r2SCAN+rVV10 gives a surface As atom (bonded to 2 Ga and In, and to Ga of the adsorbate; 0.4 Å below the adsorbate-free surface's top heavy atom) beside reacted GaMe3 (split into C2H6Ga (on As) and CH3 (on Ga)) on clean In$_{0.5}$Ga$_{0.5}$As(110) surface (adsorbed at a surface density of 0.69 × 10¹⁴ per cm²) (remark: the alloy is an ordered stand-in; other products may be lower) a smallest bonded As–Ga distance of 2.48 Å, a maximum bond distance r$_{max}$(As–Ga) of 2.57 Å, a d_As-In of 2.61 Å and an As–Ga(ads) bond length of 2.41 Å.